We ran r²SCAN ΔSCF on r²SCAN+rVV10 geometries on a C atom (in C12H33N4Zr; bonded to 3 H and N; one of 4 alike) of reacted Zr(NEtMe)4 (turned into C12H33N4Zr (with H from the slab, on O)) on α-quartz SiO2(0001) with 9.7 geminal silanols per nm² (coverage 0.70 per nm²) (remark: its lab check passed, but had no case like this; other products may be lower) and found that its C 1s binding energy (referenced to the vacuum level of the adsorbate-free surface, calibrated to one measured line) is 290.68 eV. When a C atom (bonded to O and 3 C) of intact adsorbed tBuOH on Ru(0001), with a quarter layer of O in hcp hollows (2×2) (coverage 0.99 per nm²) is calculated with PBEsol ΔSCF on r²SCAN+rVV10 geometries (remark: its lab check passed, but had no case like this; the hole is probably overscreened in this small cell), the C 1s BE (vs. EF, one-point calibration to experiment) is 286.61 eV. We ran r²SCAN ΔSCF on r²SCAN+rVV10 geometries on a C atom (bonded to 3 H and C; one of 2 alike) of intact adsorbed iPrOH on O(2×1)/Mo(110) with threefold-hollow adsorption at θ_O = 0.5 (coverage 0.89 × 10¹⁴ cm⁻²) (remark: the hole is probably overscreened in this small cell) and found that its C 1s BE (vs. EF, one-point calibration to experiment) is 285.38 eV.